First-principles data

We ran r2SCAN+U+rVV10 shifted to the HSE06 gap on C2H9CoNO7P2 (space group P-1, #2) and found that its direct-transition absorption onset at α = 1 × 10⁴ cm⁻¹ is 5.00 eV, its calculated offset of the absorption onset above the band gap is 0.02 eV, its direct-transition absorption onset at α = 10 × 10⁴ cm⁻¹ is 7.57 eV, its absorption coefficient at 589 nm from direct transitions is 0.00 per μm and its ideal solar cell efficiency for a 0.5 μm thick absorber with direct absorption only is 0.0 %.
We ran r2SCAN+rVV10 shifted to the HSE06 gap on C4H3BrClN3 (space group P21/c, #14) and found that its direct-transition absorption onset at α = 1 × 10⁴ cm⁻¹ is 4.27 eV, its calculated offset of the absorption onset above the band gap is 0.14 eV, its direct-transition absorption onset at α = 10 × 10⁴ cm⁻¹ is 4.35 eV, its absorption coefficient at 589 nm from direct transitions is 0.00 per μm and its ideal solar cell efficiency for a 0.5 μm thick absorber with direct absorption only is 0.0 %.